DFT results

At the PBEsol (partly with r2SCAN force constants) + T-matrix and Boltzmann transport level, interstitial Al in β-Si3N4 in P63/m (charge +3, no free-carrier scattering, 1e20 defects/cm³, averaged over directions) (remark: the same calculation in r2SCAN missed its lab check on dopants that give free carriers; the defect's scattering is probably a little low; this method makes the pure crystal's conductivity far too high) shows a lattice thermal conductivity at 300 K (with only the defect's force-constant change, as if it had no mass) of 105 W/(m K).

According to HSE06 (partly with r2SCAN force constants) + T-matrix and Boltzmann transport, a C atom occupying a Be lattice site (C_Be) in wurtzite BeO in P63mc, hexagonal (1E20 defects/cm3 of charge -4, C shifted off its lattice site (interstitial-like, adjacent vacancy), phonon scattering by carriers not included) (remark: the same calculation in r2SCAN missed its lab check on dopants that give free carriers; the defect's scattering is probably a little low) has a lattice thermal conductivity at 300 K (perpendicular to c) of 94.4 W/(m K) and a lattice thermal conductivity at 300 K (along c) of 97.6 W/(m K).

At the HSE06 (partly with r2SCAN force constants) + T-matrix and Boltzmann transport level, a La atom occupying a Si lattice site (La_Si) in 3C-SiC (-1 charge state, excluding phonon scattering by free carriers) (remark: the same calculation in r2SCAN missed its lab check on dopants that give free carriers; the defect's scattering is probably a little low; may not be converged in the phonon mesh; from a small supercell, whose images affect the defect strongly) shows a lattice thermal conductivity at 300 K (1e17 defects/cm³) of 537 W/(m K), a lattice thermal conductivity at 300 K (1e18 defects/cm³) of 509 W/(m K), a lattice thermal conductivity at 300 K (1e19 defects/cm³) of 390 W/(m K) and a lattice thermal conductivity at 300 K (1e20 defects/cm³) of 172 W/(m K).

At the HSE06 (partly with r2SCAN force constants) + T-matrix and Boltzmann transport level, a W atom occupying a B lattice site (W_B) in cubic BN (neutral charge state, 1 unpaired electron, defect concentration 1 × 10²⁰ cm⁻³) (remark: the same calculation in r2SCAN missed its lab check; leaves out scattering by the defect's spin or reorientation; from a small supercell, whose images affect the defect strongly; the force constants are rough) shows a lattice thermal conductivity at 300 K (with only the defect's mass change) of 333 W/(m K) and a lattice thermal conductivity at 300 K (with only the defect's force-constant change) of 329 W/(m K).

At the PBEsol (partly with r2SCAN force constants) + T-matrix and Boltzmann transport level, a La atom occupying a Zn lattice site (La_Zn) in ZnInGaO4 in R3m, rhombohedral (ordered cell, defect charge +1, defect density 1e20 cm⁻³, scattering by free carriers not included) (remark: the same calculation in r2SCAN missed its lab check on dopants that give free carriers; the defect's scattering is probably a little low; the real, disordered material conducts heat much less well) shows a lattice thermal conductivity at 300 K (perpendicular to c) of 15.4 W/(m K) and a lattice thermal conductivity at 300 K (along c) of 11.3 W/(m K).

At the PBEsol (partly with r2SCAN force constants) + T-matrix and Boltzmann transport level, a Sb atom occupying an Al lattice site (Sb_Al) in α-Al2O3 in R-3c, rhombohedral (neutral charge state, isotropic average) (remark: the same calculation in r2SCAN missed its lab check; may not be converged in the phonon mesh) shows a lattice thermal conductivity at 300 K (1e17 defects/cm³) of 36.4 W/(m K), a lattice thermal conductivity at 300 K (1e18 defects/cm³) of 36.1 W/(m K), a lattice thermal conductivity at 300 K (1e19 defects/cm³) of 33.9 W/(m K), a lattice thermal conductivity at 300 K (1e20 defects/cm³) of 25.0 W/(m K) and a lattice thermal conductivity at 300 K (1e21 defects/cm³) of 11.4 W/(m K).

According to HSE06 (partly with r2SCAN force constants) + T-matrix and Boltzmann transport, a P atom occupying an In lattice site (P_In) in cubic In2O3 (C2 site of the In sublattice, net charge +2, 1x10^20 defects per cm^3, ignoring scattering by free electrons and holes) (remark: the same calculation in r2SCAN missed its lab check on dopants that give free carriers; the defect's scattering is probably a little low) has a lattice thermal conductivity at 300 K (free paths limited by boundaries to 20 nm) of 2.86 W/(m K), a lattice thermal conductivity at 300 K (free paths limited by boundaries to 100 nm) of 4.06 W/(m K) and a lattice thermal conductivity at 300 K (free paths limited by boundaries to 1000 nm) of 6.24 W/(m K).

At the r2SCAN + T-matrix and Boltzmann transport level, a Se atom occupying a Ge lattice site (Se_Ge) in zinc-blende Ge0.5Si0.5 in F-43m, cubic (ordered cell, defect charge +2, defect density 1e20 cm⁻³, scattering by free carriers not included) (remark: this method missed its lab check on dopants that give free carriers; the real, disordered material conducts heat much less well) shows a lattice thermal conductivity at 300 K (with only the defect's mass change) of 126 W/(m K) and a lattice thermal conductivity at 300 K (with only the defect's force-constant change) of 96.2 W/(m K).